Calculated properties

With DFT (PBEsol), we obtain for InAlSe3 (R32) a V/N of 22.8 Å³/atom.
As measured, HgS (P3221) has a band gap of 2.0 eV (hexagonal, 300 K). With SCAN0, we obtain for cinnabar (mercury(II) sulfide) a calculated direct band gap of 3.201 eV.